Relaxed structures from a DFT study of the reaction Si-O + H2O → Si-OH + H-O of one molecule with one Si-O bond in amorphous TiSi2O6

They can include metastable forms, forms that only their symmetry keeps from distorting, and reference structures, such as a clean host or a free molecule. Many lattices were held, and may come from another functional. Learned potentials proposed many of the starting structures, and made any amorphous part.

A cell of the film after the reaction (2 H, 73 O, 24 Si and 12 Ti atoms), relaxed in r2SCAN+rVV10:
111
Lattice="11.3747 0.2908 -0.1007 0.285 11.7383 -0.0142 -0.1017 -0.0138 11.7786" pbc="T T T"
O 7.755 3.12 0.024
O 10.34 3.8 0.117
O 2.332 9.509 0.231
O 11.249 8.904 0.252
Si 0.782 10.039 0.357
O 4.557 11.113 0.526
O 2.586 4.924 0.626
O 10.781 6.349 0.627
O 8.676 7.995 0.599
O 9.591 1.322 0.681
Si 3.873 9.643 0.674
O 0.705 0.028 0.75
Si 9.176 2.9 0.768
Ti 6.308 11.494 0.832
Si 10.285 7.845 0.944
O 6.446 7.488 1.535
O 4.353 3.173 1.595
Si 3.093 4.161 1.942
Ti 10.511 0.503 2.031
O 6.243 1.276 2.062
O 0.364 10.194 2.107
O 7.011 10.538 2.145
O 4.065 9.223 2.203
O 8.998 3.242 2.333
Ti 7.973 7.378 2.396
O 1.851 3.282 2.511
Si 5.471 2.609 2.637
O 10.021 7.951 2.57
H 0.238 9.458 2.742
O 8.272 5.683 2.849
O 11.294 1.805 2.894
O 6.497 3.79 2.995
O 3.556 5.254 3.048
O 9.421 11.63 3.064
Si 8.054 4.139 3.276
Ti 7.686 11.749 3.516
Si 1.183 2.301 3.598
Si 4.275 9.774 3.7
O 4.676 11.353 3.824
O 4.663 2.2 3.987
O 2.246 1.168 4.057
O 8.005 8.13 4.141
O 5.445 8.864 4.327
O 0.441 8.551 4.418
O 2.841 9.648 4.405
Si 3.778 0.964 4.522
Ti 10.156 8.054 4.54
O 7.336 1.506 4.594
O 8.436 3.843 4.825
Ti 3.552 5.68 4.814
O 0.582 3.104 4.863
O 7.405 10.574 4.867
Si 6.922 9.039 4.985
O 10.499 6.444 5.216
O 2.57 7.156 5.193
Si 1.873 8.615 5.18
O 2.736 4.296 5.603
O 5.181 5.729 5.581
Si 7.785 2.608 5.687
O 9.678 8.936 6.048
O 3.809 0.909 6.131
Si 1.391 3.594 6.176
O 6.539 3.205 6.531
O 6.785 8.549 6.514
O 8.831 1.924 6.74
O 1.7 9.228 6.665
Si 10.733 6.03 6.813
O 0.507 4.622 7.027
Ti 5.737 4.758 7.035
O 1.752 2.317 7.089
O 4.244 9.841 7.146
Si 2.85 1.178 7.416
O 9.365 5.584 7.511
O 11.236 7.421 7.518
Si 10.117 8.617 7.595
Si 2.7 9.971 7.692
O 2.372 11.55 7.817
Ti 5.71 9.079 7.864
O 4.248 4.256 7.953
O 6.791 5.652 8.132
O 10.728 9.953 8.227
Si 8.796 1.603 8.319
O 8.862 8.065 8.461
O 3.751 1.706 8.65
O 4.808 7.727 8.743
O 10.092 0.75 8.795
O 7.453 0.784 8.867
Ti 8.332 6.347 8.876
O 6.463 10.335 8.896
O 2.593 9.237 9.141
O 8.5 2.939 9.205
Si 4.076 3.211 9.171
Si 10.428 10.982 9.428
O 5.497 3.15 9.952
Ti 3.542 7.929 9.951
Si 7.425 11.133 9.964
O 2.882 3.701 10.13
O 8.983 10.668 10.09
O 2.7 6.372 10.248
Ti 7.071 2.38 10.255
O 9.316 5.68 10.267
O 7.023 7.268 10.253
O 0.568 4.842 10.55
O 0.198 10.515 10.624
Si 2.152 4.959 10.826
O 6.638 0.649 11.041
Si 10.524 5.23 11.217
O 6.895 10.095 11.32
O 4.567 8.578 11.446
Ti 6.759 8.236 11.613
H 0.557 0.569 11.737

A cell of the film with the gas or its products, at a minimum along the reaction's path (2 H, 73 O, 24 Si and 12 Ti atoms), relaxed in r2SCAN+rVV10:
111
Lattice="11.3747 0.2908 -0.1007 0.285 11.7383 -0.0142 -0.1017 -0.0138 11.7786" pbc="T T T"
Ti 6.897 8.24 -0.069
O 7.791 3.038 0.009
H 0.638 2.167 0.082
O 1.386 1.57 0.248
O 10.367 3.64 0.155
O 2.395 9.421 0.212
O 11.326 8.698 0.31
Si 0.806 9.787 0.3
O 4.567 11.084 0.567
O 2.378 5.07 0.72
O 10.745 6.19 0.727
O 8.722 7.929 0.696
Si 3.92 9.612 0.747
O 9.522 1.183 0.796
Si 9.163 2.777 0.817
Ti 6.282 11.608 0.902
Si 10.314 7.703 1.059
O 5.915 1.5 1.718
O 4.197 3.458 1.679
O 6.484 7.534 1.66
O 0.522 10.602 1.656
Si 2.908 4.36 2.058
Ti 10.458 0.405 2.159
O 4.061 9.242 2.291
O 7.067 10.812 2.342
O 8.953 3.171 2.366
Ti 8.012 7.335 2.504
Si 5.325 2.734 2.576
O 1.733 3.449 2.687
O 10.067 7.857 2.674
O 11.335 1.777 2.828
O 8.279 5.628 2.911
O 6.456 3.798 2.99
O 3.365 5.482 3.145
Si 8.012 4.084 3.303
O 9.616 11.423 3.384
Si 1.134 2.308 3.647
Si 4.287 9.769 3.799
Ti 7.871 11.55 3.827
O 4.653 11.351 3.927
O 4.648 2.214 3.958
O 2.244 1.211 4.084
O 8.03 8.103 4.238
O 5.481 8.866 4.399
O 2.879 9.577 4.53
Si 3.773 1.002 4.555
O 7.297 1.44 4.591
O 0.506 8.436 4.617
Ti 10.216 8.044 4.652
O 8.38 3.768 4.852
Ti 3.51 5.662 4.942
O 0.475 2.989 4.963
Si 6.924 8.922 5.138
O 7.448 10.455 5.183
O 10.476 6.411 5.317
Si 1.926 8.581 5.362
O 2.645 7.139 5.506
O 2.663 4.225 5.607
O 5.196 5.622 5.604
Si 7.748 2.531 5.718
O 3.826 0.997 6.173
Si 1.33 3.534 6.226
O 9.716 8.914 6.183
O 6.525 3.121 6.594
O 6.737 8.334 6.623
O 8.804 1.805 6.738
O 1.738 9.276 6.807
Si 10.732 5.999 6.905
O 0.488 4.575 7.099
Ti 5.757 4.71 7.082
O 1.723 2.295 7.174
O 4.319 9.809 7.274
Si 2.883 1.22 7.48
O 9.371 5.556 7.62
O 11.269 7.372 7.621
Si 10.161 8.577 7.721
Si 2.775 9.995 7.806
O 2.469 11.573 7.91
O 4.238 4.292 7.997
Ti 5.736 8.958 7.999
O 6.796 5.631 8.179
Si 8.799 1.519 8.33
O 10.803 9.873 8.421
O 8.906 8.022 8.589
O 3.739 1.776 8.736
O 10.119 0.703 8.82
O 7.481 0.688 8.909
O 4.759 7.66 8.869
Ti 8.323 6.309 8.971
O 6.548 10.196 9.015
O 8.492 2.873 9.18
Si 4.085 3.281 9.248
O 2.64 9.295 9.267
Si 10.476 10.982 9.539
O 5.533 3.184 9.974
Ti 3.51 7.939 10.081
Si 7.466 11.058 10.068
Ti 7.071 2.327 10.248
O 9.046 10.667 10.228
O 2.94 3.804 10.252
O 2.554 6.441 10.319
O 7.034 7.271 10.324
O 9.244 5.561 10.376
O 0.509 4.758 10.568
O 0.255 10.608 10.772
Si 2.074 5.003 10.899
O 6.602 0.605 11.043
H 1.667 1.384 11.155
Si 10.483 5.109 11.281
O 6.964 10.074 11.475
O 4.625 8.528 11.551

A cell of the film with the gas or its products, at a minimum along the reaction's path (2 H, 73 O, 24 Si and 12 Ti atoms), relaxed in r2SCAN+rVV10:
111
Lattice="11.3747 0.2908 -0.1007 0.285 11.7383 -0.0142 -0.1017 -0.0138 11.7786" pbc="T T T"
Ti 6.903 8.246 -0.068
O 7.691 3.198 0.056
O 10.335 3.698 0.119
O 11.32 8.652 0.239
O 2.364 9.461 0.236
Si 0.769 9.756 0.318
H 0.478 2.104 0.371
O 0.771 1.186 0.517
O 4.565 11.081 0.597
O 9.412 1.308 0.689
O 2.609 4.912 0.687
O 8.717 7.956 0.695
Si 3.896 9.609 0.748
Si 9.095 2.899 0.799
O 10.743 6.193 0.786
Ti 6.312 11.492 0.912
Si 10.304 7.715 1.063
O 6.475 7.52 1.64
O 4.352 3.155 1.675
O 0.39 10.518 1.678
Ti 10.465 0.529 1.974
Si 3.087 4.143 2.012
O 6.257 1.28 2.132
O 6.998 10.537 2.225
O 4.021 9.203 2.286
O 8.983 3.283 2.359
Ti 7.998 7.393 2.514
O 1.825 3.282 2.558
Si 5.474 2.604 2.718
O 10.065 7.903 2.669
O 11.271 1.779 2.932
O 8.251 5.697 2.966
O 6.497 3.786 3.083
O 3.552 5.237 3.116
O 9.424 11.64 3.074
Si 8.054 4.142 3.355
Si 1.155 2.276 3.63
Ti 7.713 11.763 3.574
Si 4.289 9.768 3.774
O 4.675 11.352 3.862
O 2.243 1.166 4.088
O 4.671 2.189 4.068
O 8.055 8.174 4.235
O 5.487 8.878 4.378
O 2.89 9.641 4.541
Si 3.766 0.953 4.57
Ti 10.22 8.089 4.643
O 0.513 8.471 4.58
O 7.369 1.512 4.662
O 0.568 3.084 4.902
O 8.472 3.83 4.892
Ti 3.586 5.633 4.887
O 7.429 10.605 4.946
Si 6.952 9.071 5.058
O 10.481 6.457 5.313
O 2.679 7.137 5.307
Si 1.945 8.579 5.304
O 5.235 5.661 5.623
O 2.729 4.265 5.662
Si 7.832 2.595 5.763
O 3.782 0.878 6.179
Si 1.374 3.568 6.216
O 9.752 8.976 6.176
O 6.602 3.188 6.633
O 6.809 8.564 6.582
O 8.88 1.902 6.814
O 1.764 9.177 6.796
Si 10.737 6.019 6.893
O 1.722 2.288 7.133
O 0.497 4.594 7.078
Ti 5.781 4.742 7.105
O 4.294 9.866 7.267
Si 2.831 1.163 7.465
O 9.374 5.573 7.605
O 11.264 7.388 7.627
Si 10.172 8.609 7.711
Si 2.744 9.966 7.8
O 2.369 11.536 7.901
O 4.262 4.258 7.987
Ti 5.755 9.073 7.952
O 6.805 5.673 8.207
Si 8.835 1.589 8.395
O 10.825 9.893 8.436
O 8.895 8.065 8.557
O 3.738 1.71 8.685
O 4.837 7.711 8.812
O 10.142 0.739 8.874
O 7.504 0.754 8.943
Ti 8.348 6.349 8.959
O 6.529 10.306 8.993
Si 4.076 3.211 9.199
O 8.528 2.92 9.28
O 2.644 9.25 9.259
Si 10.472 10.997 9.547
O 5.504 3.13 9.963
Ti 3.586 7.913 10.031
Si 7.467 11.125 10.062
O 2.896 3.712 10.17
O 9.038 10.68 10.218
Ti 7.07 2.37 10.305
O 2.692 6.38 10.322
O 7.047 7.262 10.347
O 9.329 5.67 10.355
O 0.577 4.812 10.645
O 0.244 10.635 10.801
Si 2.166 4.955 10.891
O 6.636 0.648 11.104
Si 10.521 5.169 11.292
H 0.59 0.738 11.43
O 6.941 10.093 11.417
O 4.609 8.548 11.535

A cell of the film after the reaction (2 H, 73 O, 24 Si and 12 Ti atoms), relaxed in r2SCAN+rVV10:
111
Lattice="11.3747 0.2908 -0.1007 0.285 11.7383 -0.0142 -0.1017 -0.0138 11.7786" pbc="T T T"
O 7.947 2.849 -0.016
O 2.369 9.267 0.098
O 10.453 3.647 0.214
O 11.27 8.711 0.298
Si 0.813 9.752 0.257
O 4.432 11.024 0.296
O 2.814 5.546 0.499
O 8.722 7.834 0.623
Si 3.898 9.529 0.593
Ti 6.076 11.697 0.693
Si 9.313 2.679 0.833
O 10.847 6.174 0.77
O 9.779 1.133 0.904
Si 10.3 7.679 1.035
O 5.44 1.625 1.322
O 6.467 7.545 1.572
O 0.669 10.587 1.627
O 3.891 3.609 1.945
H 0.814 2.644 2.047
Si 2.898 4.873 1.968
H 0.652 4.898 2.088
O 4.131 9.251 2.139
O 6.805 11.056 2.209
O 1.394 4.301 2.302
Ti 10.845 11.986 2.313
O 0.59 1.768 2.433
O 9.003 3.072 2.375
Ti 7.98 7.238 2.404
Si 5.12 2.712 2.475
O 10.027 7.794 2.642
O 8.173 5.507 2.727
O 6.408 3.619 2.816
O 9.437 11.009 2.954
O 3.401 5.925 3.095
Si 7.941 3.974 3.189
Si 4.269 9.615 3.7
Ti 7.839 11.446 3.662
O 4.672 1.993 3.851
Si 0.795 1.527 4.048
O 4.644 11.16 4.016
O 11.087 0.636 4.069
O 7.997 7.947 4.164
O 2.278 0.988 4.336
O 5.426 8.648 4.287
O 2.825 9.333 4.311
O 7.454 1.324 4.505
Si 3.854 0.844 4.615
Ti 10.162 7.967 4.612
O 0.496 8.238 4.618
O 8.275 3.751 4.762
O 0.493 2.829 4.946
Ti 3.564 5.758 4.91
Si 6.873 8.783 5.012
O 7.357 10.324 4.975
O 2.694 4.233 5.307
O 10.357 6.325 5.274
Si 1.909 8.505 5.337
O 5.255 5.583 5.531
Si 7.777 2.458 5.635
O 2.672 7.114 5.698
Si 1.445 3.526 6.066
O 9.686 8.901 6.117
O 4.064 0.989 6.214
O 6.528 3.006 6.511
O 6.739 8.266 6.526
O 8.872 1.816 6.668
O 1.735 9.412 6.662
Si 10.789 5.951 6.831
O 0.615 4.599 6.914
Ti 5.843 4.644 6.992
O 1.961 2.386 7.075
O 4.334 9.829 7.103
Si 3.053 1.267 7.462
O 11.31 7.363 7.484
Si 10.178 8.54 7.638
O 9.524 5.447 7.667
Si 2.809 10.066 7.67
O 2.554 11.646 7.827
O 4.326 4.273 7.929
Ti 5.749 8.988 7.852
O 6.921 5.535 8.078
Si 8.873 1.506 8.255
O 10.815 9.815 8.382
O 8.946 7.935 8.507
O 10.172 0.654 8.738
O 4.821 7.685 8.735
O 7.545 0.693 8.836
O 3.857 1.795 8.762
Ti 8.408 6.231 8.944
O 6.605 10.196 8.866
O 8.59 2.855 9.124
O 2.692 9.343 9.121
Si 4.212 3.312 9.229
Si 10.498 10.946 9.484
O 5.673 3.248 9.934
O 2.509 6.467 9.904
Ti 3.52 7.949 9.898
Si 7.479 11.025 9.979
Ti 7.171 2.301 10.184
O 3.097 3.877 10.247
O 9.059 10.652 10.168
O 7.077 7.185 10.26
O 9.377 5.565 10.386
O 0.665 4.743 10.691
O 0.262 10.582 10.736
Si 2.229 5.131 10.773
O 6.572 0.583 10.905
Si 10.589 5.082 11.305
O 4.618 8.442 11.416
O 6.924 10.038 11.352
Ti 6.788 8.194 11.603

A cell of the film after the reaction (2 H, 73 O, 24 Si and 12 Ti atoms), relaxed in r2SCAN+rVV10:
111
Lattice="11.3747 0.2908 -0.1007 0.285 11.7383 -0.0142 -0.1017 -0.0138 11.7786" pbc="T T T"
O 7.824 3.08 -0.02
O 2.405 9.422 0.041
O 10.424 3.745 0.101
Si 0.824 9.804 0.177
O 11.293 8.766 0.295
O 4.581 11.06 0.438
O 9.659 1.276 0.611
Si 3.927 9.579 0.602
Si 9.242 2.854 0.723
O 2.591 4.949 0.743
O 10.773 6.262 0.714
O 8.697 7.962 0.664
Ti 6.315 11.456 0.78
Si 10.286 7.756 1.03
O 0.563 10.727 1.469
O 6.458 7.444 1.587
O 4.306 3.175 1.732
Ti 10.42 0.444 2.027
O 6.172 1.211 2.063
Si 3.057 4.179 2.07
O 6.968 10.478 2.108
O 4.024 9.248 2.157
O 9.025 3.157 2.296
Ti 7.967 7.311 2.454
O 1.813 3.297 2.624
O 10.017 7.872 2.645
Si 5.445 2.543 2.705
O 11.343 1.708 2.849
O 8.282 5.599 2.834
O 6.519 3.696 3.013
O 9.368 11.496 3.036
Si 8.079 4.051 3.249
O 3.486 5.276 3.198
Ti 7.626 11.652 3.511
Si 1.157 2.239 3.646
Si 4.25 9.715 3.68
O 4.649 11.283 3.906
O 2.249 1.136 4.113
O 4.687 2.115 4.082
O 7.963 8.034 4.215
O 5.41 8.769 4.272
O 2.785 9.543 4.309
O 0.359 8.533 4.537
Si 3.765 0.9 4.613
O 7.354 1.421 4.582
Ti 10.11 8.016 4.592
O 8.482 3.757 4.791
O 7.351 10.479 4.848
O 0.522 2.987 4.935
Ti 3.468 5.673 4.969
Si 6.843 8.949 5.029
Si 1.827 8.614 5.174
O 10.527 6.418 5.258
O 2.488 7.172 5.442
Si 7.803 2.542 5.657
O 2.656 4.247 5.69
O 5.114 5.687 5.679
O 9.595 8.868 6.134
O 3.755 0.837 6.227
Si 1.326 3.497 6.246
O 6.566 3.162 6.498
O 6.647 8.533 6.563
O 1.592 9.522 6.578
O 8.867 1.872 6.702
O 4.093 9.588 6.85
Si 10.734 6.008 6.851
H 0.687 9.749 6.877
O 0.452 4.55 7.094
Ti 5.755 4.686 7.088
O 1.684 2.219 7.166
Si 2.8 1.099 7.527
O 9.342 5.644 7.53
O 11.254 7.425 7.567
Si 10.042 8.568 7.666
Ti 5.538 9.101 7.924
Si 2.889 9.887 7.936
O 4.263 4.168 7.982
O 2.382 11.446 7.97
O 6.832 5.497 8.228
O 10.773 9.922 8.204
Si 8.846 1.583 8.285
H 1.421 7.965 8.338
O 8.869 8.05 8.621
O 10.163 0.733 8.731
O 3.687 1.677 8.747
O 4.933 7.508 8.709
O 2.119 8.541 8.72
O 6.616 10.281 8.792
O 7.527 0.751 8.854
Ti 8.317 6.299 8.972
O 8.551 2.915 9.166
Si 4.085 3.171 9.241
O 3.955 9.786 9.259
Si 10.486 10.998 9.405
Ti 3.701 7.955 9.881
Si 7.482 11.064 9.928
O 5.535 3.065 9.961
O 9.071 10.662 10.095
Ti 7.126 2.323 10.226
O 2.968 3.743 10.242
O 9.395 5.634 10.282
O 2.826 6.416 10.373
O 7.055 7.134 10.357
O 0.655 4.91 10.607
O 0.296 10.542 10.589
Si 2.241 5.016 10.924
O 6.701 0.589 11.012
Si 10.597 5.195 11.249
O 6.944 10.031 11.276
O 4.671 8.457 11.502
Ti 6.771 8.182 11.657
